Computed values

| Crystal | Space group | Case | Theory | Result |
|---|---|---|---|---|
| YRu₃P₄ | P2₁/m, monoclinic | treated as non-magnetic | r²SCAN+rVV10 | theoretical density 7.01 g/cm³; E_coh 5.71 eV atom⁻¹; DOS at the Fermi level 0.325 per eV per atom |
| AuCr₂SbO₄ | P3, trigonal | - | r²SCAN+U+rVV10 | theoretical density 7.49 g/cm³; decomposition energy ΔE_d (compound minus competing phases) 50 meV/atom; DOS at the Fermi level 0.06 per eV per atom |